compound	space group	system	functional	remark	surface energy [J/m²]
tetragonal BSi2P (110)	I-42d	8.8 Å film	LDA	doubtful: it includes the strain energy of another functional's geometry	1.94
rhombohedral Sn4CuNi2 (10-11)	R-3m	10.7 Å film	LDA	-	1.16
CoNiGe2	Pmn21	(010) surface, 10.6 Å film	PBEsol	-	2.44
CsOsNO3	Pnma	(010) surface, 7.3 Å film	PBEsol	-	0.09
orthorhombic GaCo6Fe5 (001)	Immm	6.0 Å film	PBEsol	-	2.84
orthorhombic Pd2CaSb (110)	Pnma	7.8 Å film	HSE06	doubtful: it includes the strain energy of another functional's geometry	0.96
CoNiCu	P4/nmm	(100) surface, 3.7 Å film	EAM (force field)	-	2.04
orthorhombic CrSnAgSe3 (010)	Cmcm	14.4 Å film	vdW-DF2	doubtful: it includes the strain energy of another functional's geometry	0.21
monoclinic Co2Ir3W (110)	C2/m	7.6 Å film	HSE06	doubtful: it includes the strain energy of another functional's geometry	2.84
orthorhombic CuV3 (010)	Cmmm	3.9 Å film	HSE06	doubtful: it includes the strain energy of another functional's geometry	2.29
orthorhombic VCuRb2S4 (010)	Fddd	13.2 Å film	r2SCAN	-	0.29
tetragonal Ag3Te2 (001)	P-421m	10.2 Å film	r2SCAN+SOC	doubtful: it includes the strain energy of another functional's geometry	0.26
tetragonal AgNiCaGe (100)	P4/nmm	7.9 Å film	HSE06	doubtful: it includes the strain energy of another functional's geometry	0.74
cubic Ti3Te (111)	Pm-3m	14.1 Å film	WC	doubtful: it includes the strain energy of another functional's geometry	1.34
trigonal Bi2Ti3HfP2 (11-20)	P3m1	3.7 Å film	PBEsol	-	1.22
monoclinic Co2Fe8Si (100)	C2/m	13.7 Å film	HSE06	doubtful: it includes the strain energy of another functional's geometry	2.38
cubic MoV (110)	Pm-3m	12.9 Å film	HISS+SOC	doubtful: it includes the strain energy of another functional's geometry	3.21
orthorhombic Sc2S2Se (100)	Immm	11.1 Å film	MACE-MPA-0 (machine-learned potential)	-	0.92
AuAg	Pmma	(001) surface, 15.0 Å film	r2SCAN+rVV10+SOC	doubtful: it includes the strain energy of another functional's geometry	1.27
trigonal IrNaRb2Br6 (11-20)	P-3m1	11.0 Å film	PBEsol	-	0.13
Rb2NiAs2	Cmcm	(100) surface, 10.2 Å film	PET-MAD-S 1.6 (machine-learned potential)	-	0.36
hexagonal Ni6YGe6 (10-11)	P6/mmm	11.5 Å film	LDA	doubtful: it includes the strain energy of another functional's geometry	1.58
rhombohedral Ti2CSb (11-20)	R-3m	4.8 Å film	rev-vdW-DF2	doubtful: it includes the strain energy of another functional's geometry	1.93
Pb4SnTe5	I4/mmm	(100) surface, 9.1 Å film	MACE-MPA-0 (machine-learned potential)	-	0.19
orthorhombic CrAs2 (010)	Cmc21	22.7 Å film	rSCAN	doubtful: it includes the strain energy of another functional's geometry	0.89
tetragonal HfFe2F8 (110)	I-42m	7.0 Å film	PBEsol+U	doubtful: it includes the strain energy of another functional's geometry	0.72
hexagonal ZnCaPH (11-20)	P63mc	4.0 Å film	PBEsol	-	0.76
HfPt2Au	P4/mmm	(110) surface, 4.9 Å film	r2SCAN	-	1.36
FrNaH2	P4/nmm	(100) surface, 18.0 Å film	HSE06	-	0.21
tetragonal Al2CuAgSe4 (100)	I-42m	8.4 Å film	r2SCAN	-	0.99
tetragonal AlPd2ScSr (100)	I-4m2	6.4 Å film	HSE12s+SOC	doubtful: it includes the strain energy of another functional's geometry	1.03
TiNbWAl	F-43m	(110) surface, 6.7 Å film	HSE06	doubtful: it includes the strain energy of another functional's geometry	2.47